adsorbate-free Ru(0001) surface, ordered monolayer of the thiol C2H6S (R-SH → RS* + ½ H2, R = ethyl), 2-molecule cell, 4.54 molecules/nm² | r²SCAN+rVV10 on rev-vdW-DF2 geometries (remark: not checked against measurements) | energy change per molecule on reaction of the gas with the uncoated surface (negative if energy is released) -2.48 eV | substrate work function before coating 5.16 eV
OH-terminated a-WO3 (4.1 OH/nm²) as a model for tungsten native oxide, bis(ethylcyclopentadienyl)ruthenium adsorbed, 1.46 nm² surface unit cell | optB88-vdW//r²SCAN+rVV10 (remark: not checked against measurements; one patch of a glass that a learned potential made) | molecular ΔE_ads (negative for binding) -1.34 eV
PtCl(CO)2⁻(g) → Pt(CO)2⁻(g) + Cl(g) | ωB97M-V//ωB97X-D3(BJ) (remark: not checked against measurements) | dissociation energy D_0 4.30 eV
Ta3Al2C (P4132), r2SCAN structure | LAK + Boltzmann transport with a constant mean free path (remark: the same calculation in r2SCAN missed its lab check) | effective carrier density derived from the magnitude of the averaged Hall coefficient at 295 K 0.461 ×10²² cm⁻³ | Hall mobility μH at 295 K per nanometer of mean free path 4.08 cm² V⁻¹ s⁻¹
tetragonal (P42/nmc) Hf0.5Zr0.5O2 with La on 3.12% of the cation sites and F on 1.56% of the anion sites, stress-free, one quasi-random Zr16Hf15LaO63F cell | r²SCAN+rVV10 | average Bader charge of La 2.15 e | average Bader charge of Hf 2.74 e | average Bader charge of Zr 2.70 e | average Bader charge of O -1.36 e | average Bader charge of F -0.81 e
gas-phase reaction SiH4 → SiH2 + H2 | RPBE//PBE0-D3(BJ) (remark: the same calculation in ωB97M-V missed its lab check) | ΔrH(298 K) 223.6 kJ mol⁻¹
a-InGaZnO4 (low density, 5.24 g/cc), O atom (of a hydroxyl; neighbours Zn at 1.96 Å (which has 3 O), Zn at 2.16 Å (5 O), In at 2.22 Å (3 O); H at 0.984 Å; 0.98 Å from the defect) at interstitial H (charge -1; as a hydroxyl; nearest metals Zn at 2.3 Å, Zn at 2.6 Å, In at 2.9 Å, In at 3.0 Å and In at 3.3 Å) | DFT (r2SCAN) (remark: not checked against measurements; a learned potential made the glass; metals trap two of the electrons, and in HSE06 such forms are almost never as stable as charge +1; without the cell's charged background, about 0.2 eV higher per unit of positive charge; with the core hole its sign may differ) | initial-state oxygen 1s core-electron binding energy minus its mean value in the film without defects 1.12 eV | initial-state O 1s core-level shift (CLS) from the same atom's binding energy in the pristine structure 0.19 eV
zincblende GaN with 8.33% of the cations replaced by Zn and 8.33% of the anions by O, σ = 0, single SQS configuration, Ga44Zn4N44O4 | HSE06 on r²SCAN+rVV10 geometries (remark: this method missed its lab check) | calculated band gap (counting any defect levels) 2.85 eV